* GaInO4Zn (P2/m), yttrium-for-gallium substitution (Y_Ga), Ga and Zn ordered in rows, charge 0, atom: Ga with 5 O at 1.86 to 2.20 Å, 4.6 Å from the defect: r²SCAN QTAIM atomic charge of Ga in the ground state 1.93 e, Bader charge difference Δq of Ga (defective minus pristine crystal) 0.00 e
* GaN, hydrogen–hydrogen defect pair (H_i–H_i), charge 0, atom: Ga with 4 N at 1.93 to 1.99 Å, 1.9 Å from the defect: r²SCAN QTAIM atomic charge of Ga in the ground state 1.63 e, Bader charge difference Δq of Ga (defective minus pristine crystal) 0.02 e
* β-Ga2O3 (C2/m), Ge on Ga's site next to a vacancy of O, charge +1, on the O site with 3 Ga at 1.84 to 1.94 Å and the Ga site with 4 O at 1.84 to 1.87 Å: r²SCAN net atomic charge from Bader analysis for one Ga atom 2.0 Å from the center of the defect 1.61 e, mean Bader charge on 3 O atoms at 2.3 Å from the defect centre -1.29 e, net atomic charge from Bader analysis for one Ga atom 2.7 Å from the center of the defect 1.91 e, net atomic charge from Bader analysis for one O atom 2.8 Å from the center of the defect -1.31 e, net atomic charge from Bader analysis for one O atom 2.9 Å from the center of the defect -1.29 e, mean Bader charge on 3 O atoms at 3.0 Å from the defect centre -1.29 e